Simulation summary

Q: What does DFT (PBEsol) give for HfGeO4 [I-4m2]?
A: The elastic stiffness constant C13 is 140.9 GPa, the elastic stiffness constant C33 is 261.5 GPa, the elastic stiffness constant C44 is 44.81 GPa, the VRH Poisson's ratio is 0.355, the longitudinal sound velocity v_l (polycrystalline) is 6.134 km s⁻¹ and the transverse sound velocity v_t of the polycrystalline aggregate is 2.909 km s⁻¹.

Task: estimate the MACE-MPA-0 (machine-learned potential) result for SrTiNi₂Sb₂ [R3m, rhombohedral].
Answer: ΔE_f -0.62 eV atom⁻¹